DFT results

* In4CdAs4Se (Cm, #8), carriers: holes, per-atom: 0.1: r²SCAN r2SCAN superconducting transition temperature at a doping of 0.1 holes per atom 0.0 K, superconducting Tc from an anisotropic r2SCAN calculation at a hole concentration of 0.1 per atom 0.0 K, e-ph coupling parameter for 0.1 doped holes per atom using the r²SCAN functional 0.33, logarithmic average phonon frequency ω_log at 0.1 holes per atom in r2SCAN 9.7 meV
* zinc-blende GaSb (F-43m), carriers: holes, per-atom: 0.1: r²SCAN r2SCAN superconducting transition temperature at a doping of 0.1 holes per atom 0.0 K, superconducting Tc from an anisotropic r2SCAN calculation at a hole concentration of 0.1 per atom 0.0 K, e-ph coupling parameter for 0.1 doped holes per atom using the r²SCAN functional 0.31, logarithmic average phonon frequency ω_log at 0.1 holes per atom in r2SCAN 13.4 meV [lab value: GaSb (A5, I41/amd): superconducting temperature 4.24 K (high-pressure phase, 120 kbar, 77 K, annealed)]